DFT results

Calculations on gaseous MoCp(OMe)2⁻ (triplet, anion of: (cyclopentadienyl)dimethoxomolybdenum) with ωB97X-D3(BJ) yield an O–Mo–O valence angle of 88 degrees.